ordered In0.4Al0.6P0.6Sb0.4 (space group #160); PBEsol; Hill shear modulus 28.42 GPa; isotropic Young's modulus in the Voigt–Reuss–Hill (VRH) scheme 73.62 GPa; C11 98.31 GPa; C12 41.44 GPa; C13 34.71 GPa; C33 122.5 GPa
ordered Mg0.5Zn0.5WN2 (space group #44); PET-OMAD-S (machine-learned potential); Hill shear modulus 150.5 GPa; isotropic Young's modulus in the Voigt–Reuss–Hill (VRH) scheme 378.4 GPa; highest Γ-point phonon frequency of the simulation cell 741.8 cm⁻¹; formation energy referenced to the P63/mmc phases of MgWN2 and ZnWN2 -8.177 meV per atom; Poisson's ratio νH in the Hill approximation 0.257; longitudinal sound velocity vl (polycrystalline) 6.481 km s⁻¹